## reaction Ru(Me-amd)* → Ru(CH3NC(CH2)NCH3)* + H* on Ru(10-11), Me-amd: N,N'-dimethylacetamidinate
r2SCAN+rVV10//rev-vdW-DF2 results
remark: the same calculation in rev-vdW-DF2 missed its lab check
activation barrier from the adsorbed reactant: 0.39 eV

## elementary step CH₃C(O)CHC(CH₂)O* + * → CH₂C(O)CHC(CH₂)O* + H* on Rh(211)
r2SCAN+rVV10//rev-vdW-DF2 results
remark: the same calculation in rev-vdW-DF2 missed its lab check; the slab's lower magnetic state isn't used
activation barrier from the adsorbed reactant: 0.48 eV

## reaction MoCl* → Mo* + Cl* on Mo(321) precovered with 7.2 Cl per nm², 1.11 nm² surface supercell
RPBE//rev-vdW-DF2 results
remark: the layer rearranges into a higher form than its reference, and a lower one may exist; an adsorbed state may be short-lived; the barrier may be far too high, as the path may not begin at the reactant's lowest pose; the saddle has no imaginary mode on a rigid slab
activation barrier from the adsorbed reactant: 1.20 eV

## SiF₃N(CH₃)₂(ads) → SiF₂N(CH₃)₂(ads) + F(ads) on Si-terminated tetragonal MoSi₂(112)
r2SCAN+rVV10//rev-vdW-DF2 results
remark: the same calculation in rev-vdW-DF2 missed its lab check
activation barrier from the adsorbed reactant: 0.70 eV
energy of the transition state relative to the gas-phase reactant: -0.27 eV

## surface reaction CCHCHCHCC(ads) → CHCHCHCC(ads) + C(ads) on Mo/N-terminated β-Mo₂N(001)
optB88-vdW//rev-vdW-DF2 results
remark: the same calculation in rev-vdW-DF2 missed its lab check
activation barrier from the adsorbed reactant: 0.97 eV